DFT results

- Rh2O3(II)-type alumina: diffusion Monte Carlo on cohesion (with LDA's fixed nodes) diffusion Monte Carlo cohesive energy 6.34 eV per atom; vs experiment: Al2O3 (phase not stated): cohesive energy = 728.32 kcal/mol (0 K)
- FeMo3S4 (P-1): r2SCANh Eg (r2SCANh) 1.00 eV, minimum direct gap minus fundamental gap from r2SCANh 0.08 eV